* the reaction C2H6* → 2 CH3* on Rh(100): rev-vdW-DF2 (remark: this method missed its lab check) barrier height from the adsorbed reactant to the transition state 1.66 eV, ETS relative to the gas-phase reactant 1.35 eV
* H loss from cyclo[CCCH2CH2CHCHCH2CH2]* to the surface, giving cyclo[CCCH2CH2CCHCH2CH2]* + H*, on Ir(100): rev-vdW-DF2 (remark: this method missed its lab check) barrier height from the adsorbed reactant to the transition state 0.19 eV
* Ru–CH3C(O)CHC(CH2)O bond cleavage in Ru(CH3C(O)CHC(CH2)O)(acac)2*, giving Ru(acac)2* and CH3C(O)CHC(CH2)O*, on ruthenium(10-11), acac: acetylacetonate: r2SCAN+rVV10//rev-vdW-DF2 (remark: the same calculation in rev-vdW-DF2 missed its lab check; close to its periodic image, so may depend on the cell's size) barrier height from the adsorbed reactant to the transition state 1.15 eV
* MoO2I2* dissociation to MoO2I* + I* on H/Mo(110) with 10.7 H atoms/nm², lateral cell area: 1.12 nm²: optB88-vdW//rev-vdW-DF2 (remark: the same calculation in rev-vdW-DF2 missed its lab check on clean surfaces' barriers; it may split as it lands) barrier height from the adsorbed reactant to the transition state 0.09 eV